Calculated properties

[ωB97M-V//ωB97X-D3(BJ)] gaseous Nb(NtBu)(NEt2)2, name: (tert-butylimido)bis(diethylamido)niobium: Nb 4d character of the excess-electron orbital in the relaxed anion = 64 %, Nb 5s character of the excess-electron orbital in the relaxed anion = 32 %, excess-electron orbital RMS radius (optimised anion) = 1.9 angstrom
[ωB97M-V//ωB97X-D3(BJ)] gaseous Nb(NtBu)Cl3, name: (tert-butylimido)trichloroniobium: Nb 4d character of the excess-electron orbital in the relaxed anion = 71 %, Cl 3p character of the excess-electron orbital in the relaxed anion = 19 %, contribution from outside the free atoms' occupied shells to the extra electron's orbital in the optimised anion = 6 %, excess-electron orbital RMS radius (optimised anion) = 1.6 angstrom